DFT results

Sc2RuRhCo4C2 [I4/mmm]; PET-OMat-S (machine-learned potential); G_VRH 98.16 GPa; E_VRH 253.9 GPa; elastic modulus C11 328.2 GPa; elastic modulus C12 148.2 GPa; elastic modulus C13 120.9 GPa; elastic modulus C33 411.0 GPa